Calculated properties

Q: What does LDA give for GeSi7 (R3m) (-4.5% biaxial strain in the (0001) plane, other dimensions held) (remark: doubtful)?
A: The strain energy is 66.17 meV/atom.

Q: What does SCAN give for ScGaAl6N8 (C2/m)?
A: The calculated VBM–CBM gap is 3.14 eV.